First-principles data

HSE06 ΔSCF on r²SCAN+rVV10 geometries gives a Si atom (in C6H15O3Si; bonded to H and 3 O) of reacted Si(OEt)4 (split into C6H15O3Si (on Si) and C2H5O (on Si)) on adsorbate-free Si(100) with buckled Si-Si dimers in a p(2×2) arrangement (coverage 0.85 per nm²) (remark: not checked against measurements; other products may be lower) a core-level Si 2p3/2 binding-energy shift (relative to Si bonded to 4 O in gaseous Si(OEt)4) of 0.66 eV.

rev-vdW-DF2//r²SCAN+rVV10 predicts that the reaction Zr* + 4 F* + 3 C2H6(g) → Zr vacancy + ZrF(C2H5)3(g) + 3 HF(g) at a top Zr atom (originally bonded to already come out onto the surface, 6.4 Å from its site, and has 6 F) on fluorinated monoclinic ZrO2(-111), with 18.0 F per nm² (in a rebuilt form of the surface, 1.33 nm² cell) (remark: r2SCAN+rVV10 missed its lab check on which materials etch; the surface has many rebuilt forms, and lower ones may exist; the surface is metastable, as it has a lower form) has a total reaction energy per atom removed of 9.47 eV.

r²SCAN predicts that cubic tantalum metal in Im-3m (under a constant hydrostatic pressure of 4 GPa, in shear on (112) along [-1-11], other stresses relaxed, stress and strain counted from the hydrostatic state) (remark: not checked against measurements; approximate; only a few wavevectors were tested) has a soft-phonon-limited theoretical strength (true stress) of 6.39 GPa and a γ_eng at first instability of 15.9 %.

PBEsol on HSE06 geometries gives an interstitial fluorine atom (F_i) in zinc-blende Si0.5Ge0.5 (an ordered alloy, charge 0, spin 1/2, about Cs symmetry, nucleus: Si with 4 Ge at 2.38 to 2.40 Å, 5.51 Å from the atom with the most spin, mean of 2 alike) (remark: this charge is never the stable one; the isotropic part lacks core polarization) an A_iso(²⁹Si) of -27.2 MHz and an anisotropic ²⁹Si hyperfine constant b (A∥ = a + 2b) of -2.19 MHz.

scalar-relativistic Hartree-Fock gives a two-atom system of uncharged Cl and Co in free space (lowest electronic state found, relative to the separate atoms) (remark: not checked against measurements) an interaction energy ΔE_int at 0.5 Å of 885.1 eV, an interaction energy ΔE_int at 0.6 Å of 510.3 eV, an interaction energy ΔE_int at 0.7 Å of 283.9 eV, an interaction energy ΔE_int at 0.8 Å of 162.1 eV, an interaction energy ΔE_int at 0.9 Å of 98.63 eV and an interaction energy ΔE_int at 1 Å of 64.22 eV.

r²SCAN on r²SCAN+rVV10 geometries gives the reaction Si-O + HF → Si-F + H-O of one molecule with one Si-O bond in low-density SiO2 glass (at one 1.62 Å bond picked as typical, with the attacked Si bonded to 4 O, and the leaving O to 2 Si at an angle of 125° to the bond) (remark: the same calculation in r2SCAN+rVV10 missed its lab check on reaction energies; the glass is a bond-switching model; the attacked bond doesn't fully break) a product-state energy with the free molecule plus empty glass as the zero of energy (negative = more stable) of 0.70 eV.

HSE predicts that molecular N2 at an interstitial site in a-Ga-Zn-O (Ga:Zn atomic ratio 1:1) (at a site beside a void where it rests at charge 0 as an N2 molecule, with N bonded to no metal, and N bonded to no metal, Fermi level at the conduction band minimum, against N2 gas) (remark: a learned potential made the glass; not checked against measurements; without dispersion; one site in one model) has an E^f (q = 0) of 0.95 eV.

r²SCAN ΔSCF on r²SCAN+rVV10 geometries gives a Cl atom (in Cl4Ta; bonded to Ta, and to Hf of the surface) of the adsorbed product of the step O-H* + TaCl5 → O-TaCl4* + HCl on hydroxyl-covered monoclinic HfO2(001) with a bridging OH density of 7.6 × 10¹⁴ cm⁻² (coverage 0.95 per nm²) (remark: not checked against measurements; the product may have lower forms) a core-level shift (CLS) of Cl 2p3/2 with respect to the mean over the distinct Cl atoms bound to Ta in the free TaCl5 molecule of -2.08 eV, an initial-state part of the Cl 2p3/2 shift (relative to Cl bonded to Ta in gaseous TaCl5, the mean over its unlike such atoms) of -1.04 eV and a final-state (screening) part of the Cl 2p3/2 shift (relative to Cl bonded to Ta in gaseous TaCl5, the mean over its unlike such atoms) of -1.04 eV.

CCSD(T) with measured sublimation enthalpies predicts that the reaction Mo(N(CH3)2)4(g) + 2 CH3CH(CH3)OH(g) → Mo(s) + 2 CH3C(CH3)O(g) + 4 HN(CH3)2(g) has a heat of reaction at 298 K (ΔH) of -0.86 eV.

scalar-relativistic Hartree-Fock predicts that a two-atom system of uncharged Ga and Os in free space (lowest electronic state found, classical scattering by the repulsive part of the potential, by centre-of-mass energy) (remark: not checked against measurements) has a σm at 100 eV of 4.61 Å², a σm at 300 eV of 2.92 Å², a σm at 1000 eV of 1.66 Å² and a σm at 3000 eV of 0.937 Å².

ωB97M-V/C-PCM//B3LYP-D4 gives the wet-etch step in which HCl in water breaks the Si-O bond of the SiO2 cluster model Si(OH)3-OSi(OH)3 (3 further explicit waters, etchant at 1 mol/L, its parts already together, associative path) (remark: this method missed its lab check) a Gibbs free energy of activation ΔG‡ at 25 °C for the greatest climb from the reactants or any previously reached minimum of 76.5 kJ/mol and a log10 of the Eyring rate constant per bond (s⁻¹) at 25 °C and 1 M preassociated etchant of -0.6.

r²SCAN predicts that diffusion of interstitial hydrogen in cubic trimolybdenum silicide in Pm-3n (at the highest saddle for diffusion in three dimensions, H next to 1 Si and 2 Mo) has an energy ħω of the lower of the two H modes transverse to the diffusion path (frozen lattice) of 172 meV and an energy ħω of the higher of the two H modes transverse to the diffusion path (frozen lattice) of 227 meV.

rev-vdW-DF2 gives CH3CH(CH3)CH3* dissociation to CH3C(CH3)CH3* + H* over the Ru/Si-terminated CsCl-type RuSi(110) slab (remark: not checked against measurements) a reaction energy for separately adsorbed reactants and products of 0.68 eV.

ωB97M-V//ωB97X-D3(BJ) predicts that gaseous PdOCl (name: chlorooxopalladium) (remark: spin-contaminated) has a chlorine 3p content of the orbital vacated by vertical electron removal of 85 %, a palladium 4d content of the orbital vacated by vertical electron removal of 12 % and a hole-orbital RMS radius (vertical ionisation) of 1.4 Å.

GGA-PBEsol gives tetragonal P42/nmc ZrO2 with Zn substituting 9.38% of the cation sites and charge-compensating vacancies on 4.69% of the O sites (stress-free, one quasi-random Zr29Zn3O61 cell) (remark: not checked against measurements; the tetragonal cell is distorted, and is tetragonal only on average) a mean electronic dielectric constant of 5.38.

HSE predicts that a vacancy on the gallium sublattice (VGa) in monoclinic indium gallium zinc oxide in P2/m (with its cations ordered, net spin 1 μB at charge 0 and 0 μB at charge -1) (remark: one charge is never the lowest (negative U); the same atoms are lower as another defect; the carrier changes its orbital on the way; such barriers missed their lab check, and real ones can be far lower) has an Eb,n (classical, CC diagram, q = 0 before capture) of 0.03 eV, a Marcus barrier for conduction-band electron capture by the 0 charge state of 0.02 eV and a hole capture barrier from Marcus theory (initial charge state -1) of 0.03 eV.